{"formula": "interface between SiO2 and Si(001) in model 4", "case": "Si dangling bond (backed by three Si, a centre of the Pb family) near the interface, 1.3 Å into the Si from interface 1, total charge 0, reaction: Si• + H2 → Si-H + H", "xc": "r²SCAN + harmonic transition-state theory", "remark": "one path at one site in one model; the released atom ends up bonded, not free; only H's modes are counted; no tunnelling; the same calculation in HSE06 missed its lab check", "kinetic isotope effect on the forward rate, hydrogen over deuterium (at 125 °C)": 4.5, "kinetic isotope effect on the forward rate, hydrogen over deuterium (at 400 °C)": 2.8, "kinetic isotope effect on the reverse rate, hydrogen over deuterium (at 125 °C)": 2.9, "kinetic isotope effect on the reverse rate, hydrogen over deuterium (at 400 °C)": 2.0}
{"formula": "PtAl", "sg": "P213", "case": "free-standing 1.09 nm diameter [111] nanowire, 54 atoms per repeat, as Al27Pt27, 300 K, current along the wire", "xc": "PBEsol + non-self-consistent spin-orbit coupling on rescaled r²SCAN geometries", "remark": "not checked against measurements; partly reconstructed from the ideal cut; the k-mesh may miscount a channel", "ballistic conductance (Fermi level shifted by -0.2 eV) [G₀]": 2.32, "ballistic conductance (Fermi level shifted by -0.1 eV) [G₀]": 2.46, "ballistic conductance (Fermi level shifted by +0.1 eV) [G₀]": 2.25, "ballistic conductance (Fermi level shifted by +0.2 eV) [G₀]": 2.64}